DFT results

* CaC2-type BaO2: r2SCAN elongation of the equilibrium shape 1, flatness of the equilibrium shape 1.433, share of the equilibrium shape on its main form of face 58 %, mean surface energy of the equilibrium shape 0.43 J/m², formation energy of a 5 nm particle -2.020 eV per atom, sphericity of the equilibrium shape 0.79
* Ta2Te (#129): vdW-DF-cx volume 21.1 Å³ per atom
* ThTaN3 (#62): HSE06 formation energy -1.29 eV per atom
* PtBi2 (Pbca): r2SCAN calculated band gap 0.00 eV [lab value: PtBi2 (β, Pa-3): band gap = 0 eV (a metal, no gap)]
* La3PBr3 (I4132), (110) surface: r2SCAN work function 2.62 eV
* SnV4O12 (C2), Cr on V's site: the study of a defect (r2SCAN, along one configuration coordinate) width of the defect's emission band at half its height, at 300 K 0.69 eV, defect's Huang-Rhys factor 9.4
* Tm4As3Se (#139): r2SCAN density 8.79 g/cm³, energy above competing phases 1 meV/atom, states at Fermi level 0.19 per eV per atom
* Gd10S19 (#86): r2SCAN (remark: the magnetic order is undecided) largest atomic moment 6.99 μB, magnetisation 0.00 T, lead of parallel spins over the best other order -2 meV per magnetic atom
* Sc4In2O9 (#165): r2SCAN calculated least direct gap 4.49 eV
* Ni2In-type MnNiGe: r2SCAN net magnetic moment 0.00 μB per atom
* Fe4CoGa (#123): r2SCAN net magnetic moment 2.04 μB per atom
* ordered Hg0.75Zn0.25S (#215), (310)-oriented surface: r2SCAN+rVV10 (remark: perhaps lowered by a distortion) surface energy 0.43 J/m²
* CaCu6Ge2 (#123), (100)-oriented surface: the study of adsorption in HSE06+D4 (starting from r2SCAN's structures) adsorption energy of COOH by HSE06+D4 -1.91 eV, adsorption energy of HCOO by HSE06+D4 -3.38 eV, adsorption energy of COOH less that of HCOO by HSE06+D4 1.464 eV
* Eu2Ni2Hg (#65): r2SCAN bulk modulus 56 GPa
* HfCu6Si2 (P4/mmm): r2SCAN shear modulus 57 GPa, Young's modulus 154 GPa
* Y5Bi3 (#193): r2SCAN+rVV10 (remark: the magnetic order is undecided) largest atomic moment 0.27 μB, magnetisation 0.06 T, size of the spin polarisation at Fermi level 15 %, lead of parallel spins over the best other order 2 meV per magnetic atom